Computed values

| crystal | space group | theory | calculated band gap [eV] |
|---|---|---|---|
| MgPt5As | P4/mmm | r²SCAN+D3(BJ) | 0.0 |